First-principles data

* β-Si3N4(10-10) with 4.5 NH2/nm² and 4.5 NH/nm², band of the N-H stretch of weakly hydrogen-bonded NH bonded to two Si (3 modes per cell) at the reacting site after the step N-H* + HfCl4 → N-HfCl3* + HCl, computational cell 1.3 nm² in area: rev-vdW-DF2 (remark: such values missed their lab check in r2SCAN+rVV10; the product may have lower forms) harmonic wavenumber (intensity-weighted mean) 3379 cm-1
* GaF3(01-12) surface at a six-coordinate site, reaction Ga(OCH3)* + 2 F* → Ga vacancy + GaF2(OCH3)(g) at a top Ga atom (originally bonded to 6 F), periodic surface cell, 2.01 nm² in area: RPBE//r²SCAN+rVV10 (remark: not checked against measurements; a state may be metastable) desorption energy of the etch product 2.24 eV
* C-type Y2O3, Si_Y, charge 0, spin 1/2, on the Y site with 6 O at a mean 2.28 Å, about C1 symmetry, nucleus: O with 4 Y at 2.21 to 2.30 Å, 4.17 Å from the atom with the most spin: r²SCAN on HSE06 geometries (remark: this charge is never the stable one; in a test radical the isotropic part was over 25% off the all-electron value) isotropic ¹⁷O hyperfine coupling a -15.4 MHz, axial ¹⁷O hyperfine coupling b (A∥ = a + 2b) -2.84 MHz
* Si dangling bond (backed by one Ge, one O and one Si) with added Cl near the interface of SiO2 on Si0.5Ge0.5(001) strained to Si, in the Si0.5Ge0.5, 0.7 Å away from interface 2: HISS (remark: one site in one model; shallow levels aren't counted; a lower structure may be missing) stable charge across the gap of Si0.5Ge0.5 0.00 e
* amorphous Ga-Zn-O with Ga:Zn = 5:1, O atom (bonded to 3 Ga; 2.15 Å from the defect) at interstitial H (charge -1; as a hydroxyl; nearest metals Ga at 2.4 Å, Ga at 2.5 Å, Zn at 2.8 Å, Ga at 2.9 Å and Ga at 3.0 Å): LAK on r²SCAN geometries (remark: such values missed their lab check; a learned potential made the glass; metals trap two of the electrons; includes a lasting rearrangement of the glass) quadrupole coupling C_Q of ¹⁷O 4.68 MHz
* amorphous In-Ga-Zn oxide (In:Ga:Zn = 2:3:1), Ga atom (bonded to 4 O; 3.07 Å from the defect) at interstitial H (charge +1; as a hydroxyl; nearest metals Zn at 2.5 Å, In at 2.7 Å, Zn at 2.7 Å, In at 2.8 Å and Ga at 3.1 Å): HSE06 on r²SCAN geometries (remark: such values missed their lab check; a learned potential made the glass; includes a lasting rearrangement of the glass) quadrupole coupling C_Q of ⁷¹Ga -10.2 MHz
* GaN(0001) with an Cl to top-Ga ratio of 3:4, one impact of a neutral 15 eV Ar atom, θ_i = 0°, aimed at a spot 0.1 Å from the highest-lying Ga atom, trajectory line 1.78 Å from Cl lying 1.8 Å above the top and 1.85 Å from Cl lying 1.8 Å above the top, T = 0 K, depth counted down from the host's highest atom, negative above it: r²SCAN molecular dynamics (remark: one trajectory, not a mean) distance from the projectile to its nearest atom (at 46.9 fs) 2.02 Å, distance from the projectile to its nearest atom (at 63.7 fs) 2.03 Å, distance from the projectile to its nearest atom (at 142.3 fs) 2.59 Å, distance from the projectile to its nearest atom (at 206.8 fs) 2.60 Å, distance from the projectile to its nearest atom (at 293.8 fs) 3.25 Å, distance from the projectile to its nearest atom (at 344.4 fs) 3.90 Å
* decomposition of chemisorbed or physisorbed SiCl3F to surface-bound SiCl2F and Cl on Si/Ti-terminated Ti5Si3(0001): rev-vdW-DF2 (remark: the program warned about an electronic state; the barrier may be too low, as DFT didn't follow the whole path) Si-Cl distance in the transition state (breaking bond) 2.67 Å, magnitude of the transition state's imaginary frequency (rigid slab) 24 cm-1, net Bader charge on the adsorbate in the transition state -1.29 e, zero-point correction to the forward barrier 0.00 eV
* reaction N2H4* → 2 NH2* on Ir(111) precovered with 2.5 Me-amd per nm², 1.61 nm² cell, Me-amd: N,N'-dimethylacetamidinate: rev-vdW-DF2 N-N distance in the transition state (breaking bond) 1.86 Å, magnitude of the transition state's imaginary frequency (rigid slab) 324 cm-1, net Bader charge on the adsorbate in the transition state 0.01 e, zero-point correction to the forward barrier -0.08 eV
* AlN, C_N-C_N, charge +3, spin 1/2, about Cs symmetry, nucleus: Al with 3 N at 1.85 to 1.86 Å and 2 C at 2.05 to 2.30 Å, 2.05 Å from the atom with the most spin: HSE06 hybrid DFT quadrupole coupling eQVzz/h of ²⁷Al 12.9 MHz, field-gradient asymmetry η 0.19, net spin on the atom (in its Voronoi cell) 0.068 electrons, net s spin on the atom (in its PAW sphere) 0.011 electrons, net p spin on the atom (in its PAW sphere) 0.019 electrons, net d spin on the atom (in its PAW sphere) 0.011 electrons
* SiF3CH3 adsorbed on Co/Si-terminated CoSi2(110): rev-vdW-DF2 (remark: this method missed its lab check on binding energies) harmonic free energy of adsorption at 10 Pa (200 °C) 0.84 eV, harmonic free energy of adsorption at 10 Pa (300 °C) 1.06 eV, harmonic free energy of adsorption at 10 Pa (400 °C) 1.28 eV
* interstitial hydrogen in amorphous indium niobium oxide (In:Nb = 5:1): HISS (remark: a learned potential made the glass; not checked against measurements; single trapped electrons weren't searched, and may be lower in hybrids) standard deviation over sites of the transition level (+1/-1, counting only the hydride at -1) 0.21 eV
* gas-phase proton-transfer reaction MoF6 + CH3SH → Mo(CH3S)F5 + HF: ωB97X-D3(BJ) Mo-F distance (reacting bond in the first reactant) 1.82 Å, Mo-F Mayer bond order (reacting bond in the first reactant) 0.97, Hirshfeld charge on the Mo in the first reactant 1.15 e, H-S distance (reacting bond in the second reactant) 1.34 Å, H-S Mayer bond order (reacting bond in the second reactant) 0.98
* bixbyite In2O3 in Ia-3, N on O's site next to a vacancy of In, charge +1, spin 1/2, on the In site with 6 O at a mean 2.19 Å, about C1 symmetry, nucleus: In with 6 O at 2.12 to 2.30 Å, 3.04 Å from the atom with the most spin: PBEsol on HSE06 geometries (remark: this charge is never the stable one; the isotropic part lacks core polarization) isotropic ¹¹⁵In hyperfine coupling a 118 MHz, axial ¹¹⁵In hyperfine coupling b (A∥ = a + 2b) 6.29 MHz
* rutile-type TiO2 with 1 substitutional In on the Ti sublattice and 1 interstitial H per 16-formula-unit cell, lowest-energy ordering found, stress-free lattice, symmetry P1, ideal rutile axes chosen so that a ≤ b, single domain, mechanically clamped response at 0 K: DFT (PBEsol) (remark: the same calculation in r2SCAN+rVV10 missed its lab check; the rutile cell can't hold a distortion that may lower it; the cell is polar, so this may be a frozen ferroelectric's response; undoped rutile TiO2 comes out much too soft) lowest principal static permittivity 149, middle principal static permittivity 189, highest principal static permittivity 380
* hafnon (HfSiO4), Si_Hf-Ti_Hf, charge -1, spin 1/2, about Cs symmetry, nucleus: Ti with 7 O at 1.97 to 2.21 Å, part of the defect and with the most spin: HSE06 hybrid DFT net spin on the atom (in its Voronoi cell) 0.920 electrons, net s spin on the atom (in its PAW sphere) 0.006 electrons, net p spin on the atom (in its PAW sphere) 0.007 electrons, net d spin on the atom (in its PAW sphere) 0.891 electrons
* InP, N_P-V_In, charge state -3, C_3v symmetry: RPBE at r²SCAN's lattice mean distance from N to 3 In neighbours (for the defect's N, 64-site cell, one k-point) 2.138 Å
* substitutional F at the O site in low-density amorphous InGaZnO4 (ρ = 4.75 g/cm³), oxygen site, original nearest neighbors: Ga 1.82 Å, In 2.15 Å, In 2.16 Å: HSE06 hybrid DFT (remark: a learned potential made the glass; not checked against measurements; one site in one model) Fermi level, counted upwards from the conduction band minimum, at which the ion takes two electrons and parts into a neutral O vacancy and a distant ion (charge +1) 0.15 eV
* 3C-SiC in F-43m, No. 216, Ga_Si, 3C polytype, charge 0, spin 1/2, about C3v symmetry, nucleus: C with 3 Si at 1.86 Å and 1 Ga at 2.11 Å, with the most spin: r²SCAN on HSE06 geometries (remark: in a test radical the isotropic part was over 25% off the all-electron value) isotropic ¹³C hyperfine coupling a 33.4 MHz, axial ¹³C hyperfine coupling b (A∥ = a + 2b) 23.3 MHz
* Ni segregated to the coincidence interface between Rh(111) and Ti(0001), solute replacing Rh at its most open site, area per solute 1.00 nm², 16:13 surface unit-cell matching, misorientation 13.9°, Ti ε = 1.6% / 1.6%: r2SCAN meta-GGA (remark: not checked against measurements; an idealized interface, with no sites tried inside the Ti; a lower structure may exist) segregation energy from a substitutional site in bulk Rh (negative if bound) 0.11 eV
* Eu-doped antipolar orthorhombic Pbca ZrO2 with 12.5% Eu on the cation sites and 3.12% charge-compensating O vacancies on the O sites, cell and ions relaxed to zero stress, single Zr28Eu4O62 SQS cell: r²SCAN+rVV10 effective coordination number of Eu 7.0, mean bond length of Eu 2.345 Å, effective coordination number of Zr 6.5, mean bond length of Zr 2.141 Å, effective coordination number of O 3.3, mean bond length of O 2.156 Å
* amorphous Ga2O3, O atom (bonded to 3 Ga; 3.44 Å from the defect) at interstitial H (charge -1; as a hydroxyl; nearest metals Ga at 2.4 Å, Ga at 2.4 Å, Ga at 2.9 Å, Ga at 3.3 Å and Ga at 3.4 Å): r2SCAN meta-GGA (remark: not checked against measurements; a learned potential made the glass; metals trap two of the electrons; includes a lasting rearrangement of the glass; without the cell's charged background, about 0.2 eV higher per unit of positive charge; with the core hole its sign may differ) initial-state O 1s binding-energy shift (relative to its element's mean in the defect-free film) -0.14 eV, initial-state O 1s binding-energy shift (relative to the same atom without the defect) -0.53 eV
* fluorinated wurtzite ZnO(10-10) slab, 11.9 F per nm², Cl atom (in AlCl2; bonded to Al; Cl-Al 2.08 Å) of reacted AlCl3 (split into AlCl2 (on F and O) and Cl (on Zn)), θ = 0.75 nm⁻²: r²SCAN+rVV10 (remark: the surface is metastable, as it has a lower form; other products may be lower) height above the adsorbate-free surface's top heavy atom 1.6 Å
* single interstitial Zn atom in a-Ga2O3, net charge +2, mean of the cells: r²SCAN+rVV10 on r²SCAN geometries (remark: not checked against measurements; a learned potential made the glass) barrier to migrate 10 Å from its lowest site 2.67 eV
* Ni in Fm-3m, No. 225, Br–vacancy complex, ferromagnetic, Br with 12 Ni neighbors: RPBE Bader charge of Br -0.35 e, Bader volume of Br 16.0 Å³, magnetic moment of Br 0.09 μB, change in total magnetic moment from the perfect crystal -1.6 μB
* Si(110) slab with H atoms on the remaining surface sites, band of the Si-H stretch of SiH3 bonded to Si (the higher in wavenumber of 2 such; one mode per cell) at the reacting site after the step SiH3CH3(g) → SiH3* + CH3* (at two bonded surface atoms (bare Si and bare Si)), computational cell 1.3 nm² in area: rev-vdW-DF2 (remark: not checked against measurements; the product may have lower forms) infrared intensity (per cell, field normal to the surface) 1.0 km/mol
* ordered Hf0.5Zr0.5O2 in Pc, No. 7, V_O-V_O, first O site with 2 Hf and 1 Zr neighbours (average 2.11 Å), second O site with 2 Hf and 2 Zr neighbours (average 2.19 Å), total moment 1 μB in the +3 charge state and 0 μB in the +2 state, +3 state in a metastable structure: DD-r²SCAN + one-dimensional multiphonon theory with HSE06 coupling (remark: one charge is never the lowest (negative U); the pair isn't bound at some charges; from an extrapolated curve; other routes probably dominate; such values missed their lab check badly, and real capture can be far faster) direct multiphonon capture cross-section at 300 K (electron capture at charge +3) 8.9e-19 cm²
* amorphous Ga-Zn-O with Ga:Zn = 1:1, Zn atom (bonded to 3 O; to 4 O without the defect; 1.72 Å from the defect) at an O vacancy (charge 0; the missing O was bonded to 1 Ga and 2 Zn; nearest metals Ga at 1.5 Å, Zn at 1.6 Å, Zn at 1.7 Å, Zn at 3.5 Å and Zn at 3.6 Å): LAK on r²SCAN geometries (remark: such values missed their lab check; a learned potential made the glass) quadrupole coupling C_Q of ⁶⁷Zn -14.9 MHz
* gaseous Sn(NH2)2, name: diamidotin: G0W0@ωB97X-D3(BJ)//ωB97X-D3(BJ) binding energy of occupied level 1 (counted from the highest, with levels of like energy grouped) 9.0 eV
* antipolar orthorhombic (Pbca) Hf0.5Zr0.5O2 with La on 6.25% of the cation sites and Ta on 6.25% of the cation sites, clamped to the polar phase's (001) plane at 0% biaxial strain, in its own lowest orientation, one quasi-random Hf14Zr14La2Ta2O64 cell: r²SCAN+rVV10 (remark: not checked against measurements) shortest edge of the pseudocubic cell 5.050 Å, middle edge of the pseudocubic cell 5.079 Å, longest edge of the pseudocubic cell 5.272 Å
* elementary step *CH3CH(CH3)OH → *CH3CH(CH2)OH + *H on Ru(0001) in the presence of 1.9 adsorbed MeCp per nm², slab area 1.59 × 10⁻¹⁴ cm² per cell: rev-vdW-DF2 (remark: this method missed its lab check on clean surfaces' barriers) activation barrier from the adsorbed reactant 0.77 eV
* V2N in P-31m, dissolved Sb, rich limits set by the pure elements or spontaneous vacancies, ignoring other compounds: RPBE on r²SCAN geometries (remark: not checked against measurements) equilibrium activation energy of diffusion as an interstitial, from its most stable site (V-rich) 4.65 eV, equilibrium activation energy of diffusion as an interstitial, from its most stable site (N-rich) 5.92 eV